Calculated properties

- monoclinic GaTlSi₃As₄(001) in C2/m: r2SCAN+rVV10 VBM depth below vacuum (semi-local functional) 3.44 eV, electron affinity (semilocal DFT) 2.90 eV
- tetragonal ZrIn₂Br₆(101) in P4/mnc, against: TiO2: r2SCAN+rVV10 VBM depth below vacuum (semi-local functional) 6.48 eV, electron affinity (semilocal DFT) 4.19 eV
- orthorhombic PbBaO₂(100) in Pbcm: r2SCAN+rVV10 VBM depth below vacuum (semi-local functional) 5.06 eV, electron affinity (semilocal DFT) 2.59 eV
- trigonal Zn₅Bi₂Si₄F₃₆(0001) in P3̄: r2SCAN+rVV10 VBM depth below vacuum (semi-local functional) 10.78 eV, electron affinity (semilocal DFT) 7.35 eV
- tetragonal PbBaLi₂S₄(100) in I4̄2m: r2SCAN+rVV10 VBM depth below vacuum (semi-local functional) 6.60 eV, electron affinity (semilocal DFT) 4.91 eV
- monoclinic Zn₂P₂S₆(001) in C2/m: r2SCAN+rVV10 VBM depth below vacuum (semi-local functional) 6.32 eV, electron affinity (semilocal DFT) 3.81 eV
- tetragonal Cd₃GeO₅(101) in P4/nmm: r2SCAN+rVV10 VBM depth below vacuum (semi-local functional) 6.36 eV, electron affinity (semilocal DFT) 5.36 eV
- tetragonal Al₂BeTe₄(103) in I4̄2m: r2SCAN+rVV10 VBM depth below vacuum (semi-local functional) 5.79 eV, electron affinity (semilocal DFT) 4.25 eV
- monoclinic PdS₆Cl₂(100) in P2₁/c: r2SCAN+rVV10 VBM depth below vacuum (semi-local functional) 6.81 eV, electron affinity (semilocal DFT) 4.88 eV
- trigonal AlGaSeS₂(0001) in P3̄m1: r2SCAN+rVV10 VBM depth below vacuum (semi-local functional) 7.43 eV, electron affinity (semilocal DFT) 5.57 eV
- PbSi2O6 in P-31m, (10-11) surface: r2SCAN+rVV10 VBM depth below vacuum (semi-local functional) 8.23 eV, electron affinity (semilocal DFT) 6.58 eV
- tetragonal AlCuSiSe₄(001) in I4̄: r2SCAN+rVV10 VBM depth below vacuum (semi-local functional) 5.02 eV, electron affinity (semilocal DFT) 3.50 eV
- cubic Ta₂Cd₂O₇(211) in Fd3̄m: r2SCAN+rVV10 VBM depth below vacuum (semi-local functional) 6.54 eV, electron affinity (semilocal DFT) 3.92 eV
- tetragonal Al₂ZnTe₄(001) in I4̄2m: r2SCAN+rVV10 VBM depth below vacuum (semi-local functional) 5.18 eV, electron affinity (semilocal DFT) 3.46 eV
- tetragonal PbCl₂F₂(001) in I4/mmm: r2SCAN+rVV10 VBM depth below vacuum (semi-local functional) 8.36 eV, electron affinity (semilocal DFT) 6.54 eV
- CsLuO2 in P21/m, (001) surface: r2SCAN meta-GGA VBM depth below vacuum (semi-local functional) 1.50 eV, electron affinity (semilocal DFT) -0.36 eV
- monazite-type CrSrO₄(010): r2SCAN+rVV10 VBM depth below vacuum (semi-local functional) 7.56 eV, electron affinity (semilocal DFT) 4.45 eV
- HgGa2SeS3 in P1, (201) surface: r2SCAN+rVV10 VBM depth below vacuum (semi-local functional) 6.82 eV, electron affinity (semilocal DFT) 4.90 eV
- monoclinic TlSbO₂(010) in C2/c: r2SCAN+rVV10 VBM depth below vacuum (semi-local functional) 4.65 eV, electron affinity (semilocal DFT) 3.31 eV
- tetragonal NdTlTe₄(310) in P4/nbm: r2SCAN+rVV10 (remark: 4f levels left out) VBM depth below vacuum (semi-local functional) 4.26 eV, electron affinity (semilocal DFT) 3.96 eV
- CuAlSnSe4 in I-4, (100) surface, against: TiO2: r2SCAN+rVV10 VBM depth below vacuum (semi-local functional) 5.97 eV, electron affinity (semilocal DFT) 5.05 eV, barrier for electrons from rutile TiO2 without a hybrid 0.29 eV, barrier for holes from rutile TiO2 without a hybrid -1.59 eV, limiting barrier from rutile TiO2 without a hybrid -1.59 eV
- NbReO6 in C2, (100) surface: r2SCAN+rVV10 VBM depth below vacuum (semi-local functional) 8.40 eV, electron affinity (semilocal DFT) 6.58 eV
- monoclinic CrHg₂O₄(102) in P2/c: r2SCAN+rVV10 VBM depth below vacuum (semi-local functional) 6.85 eV, electron affinity (semilocal DFT) 5.56 eV
- tetragonal Al₃TlP₂Se₂(001) in I4̄m2: r2SCAN+rVV10 VBM depth below vacuum (semi-local functional) 4.08 eV, electron affinity (semilocal DFT) 2.30 eV
- trigonal Bi₂LiKO₆(0001) in P3̄1m: r2SCAN+rVV10 VBM depth below vacuum (semi-local functional) 4.96 eV, electron affinity (semilocal DFT) 2.76 eV
- orthorhombic Al₄GeAs₂I₂(010) in C222₁: r2SCAN+rVV10 VBM depth below vacuum (semi-local functional) 4.69 eV, electron affinity (semilocal DFT) 3.04 eV
- tetragonal HgMgGeS₄(110) in I4̄: r2SCAN meta-GGA VBM depth below vacuum (semi-local functional) 7.75 eV, electron affinity (semilocal DFT) 5.71 eV
- monoclinic BiKO₂(010) in C2/c: r2SCAN+rVV10 VBM depth below vacuum (semi-local functional) 3.93 eV, electron affinity (semilocal DFT) 1.90 eV
- orthorhombic MoO₃(010) in Ama2: r2SCAN+rVV10 VBM depth below vacuum (semi-local functional) 8.77 eV, electron affinity (semilocal DFT) 6.93 eV; vs observed: MoO3 (Pnma): ionisation energy 9.5 eV, electron affinity 6.4 eV
- LiGaSnO4 in P4122, (110) surface: r2SCAN+rVV10 VBM depth below vacuum (semi-local functional) 7.02 eV, electron affinity (semilocal DFT) 3.33 eV
- monoclinic B₂SeS(001) in P2/m: r2SCAN+rVV10 VBM depth below vacuum (semi-local functional) 5.13 eV, electron affinity (semilocal DFT) 3.15 eV
- tetragonal Tl₅Se₂Br(001) in I4/mcm: r2SCAN+rVV10 VBM depth below vacuum (semi-local functional) 4.16 eV, electron affinity (semilocal DFT) 3.75 eV